Simulation summary

1. Y-Zn-Al compound Y₂Zn₇Al (space group P-4m2): r2SCAN mean Bader basin volume (Y) 16.6 Å³, mean Bader basin volume (Zn) 18.8 Å³, mean Bader basin volume (Al) 13.0 Å³
2. potassium nickel protactinium oxide (KNiPaO₄) (space group Imma): r²SCAN+U mean Bader basin volume (K) 18.2 Å³, mean Bader basin volume (Ni) 10.6 Å³, mean Bader basin volume (Pa) 16.8 Å³, mean Bader basin volume (O) 15.1 Å³
3. strontium aluminum silicide (Sr₂Al₃Si) (space group R-3m): r2SCAN mean Bader basin volume (Sr) 18.9 Å³, mean Bader basin volume (Al) 22.1 Å³, mean Bader basin volume (Si) 30.3 Å³
4. barium lutetium zinc oxide (Ba₃Lu₂Zn₅O₁₁) (space group F-43m): r2SCAN mean Bader basin volume (Ba) 24.2 Å³, mean Bader basin volume (Lu) 11.6 Å³, mean Bader basin volume (Zn) 10.4 Å³, mean Bader basin volume (O) 14.2 Å³
5. protactinium oxide (Pa₂O₅) (space group C2/c): r2SCAN mean Bader basin volume (Pa) 16.2 Å³, mean Bader basin volume (O) 16.6 Å³
6. Sr-Zn compound Sr₄Zn₃ (space group R-3m): r2SCAN mean Bader basin volume (Sr) 25.5 Å³, mean Bader basin volume (Zn) 44.6 Å³
7. Y-Sc-Mg compound YSc₂Mg₉ (space group R-3m): r2SCAN mean Bader basin volume (Y) 23.7 Å³, mean Bader basin volume (Sc) 19.1 Å³, mean Bader basin volume (Mg) 16.7 Å³
8. cubic double perovskite Sr₂MnWO₆: r²SCAN+U mean Bader basin volume (Sr) 16.7 Å³, mean Bader basin volume (Mn) 8.9 Å³, mean Bader basin volume (W) 8.2 Å³, mean Bader basin volume (O) 13.4 Å³
9. potassium indium protactinium chloride (KInPaCl₆) (space group P-31c): r²SCAN+rVV10 mean Bader basin volume (K) 21.8 Å³, mean Bader basin volume (In) 32.1 Å³, mean Bader basin volume (Pa) 19.7 Å³, mean Bader basin volume (Cl) 36.1 Å³
10. V-W-Mo compound V₁₄WMo (space group Cmmm): r2SCAN mean Bader basin volume (V) 12.8 Å³, mean Bader basin volume (W) 20.6 Å³, mean Bader basin volume (Mo) 18.7 Å³
11. Au-Ga compound Au₅Ga (space group Cmmm): r2SCAN mean Bader basin volume (Au) 18.2 Å³, mean Bader basin volume (Ga) 12.7 Å³
12. Ir-Pt-Zn compound IrPt₂Zn₃ (space group Cmmm): r2SCAN mean Bader basin volume (Ir) 17.9 Å³, mean Bader basin volume (Pt) 18.1 Å³, mean Bader basin volume (Zn) 9.7 Å³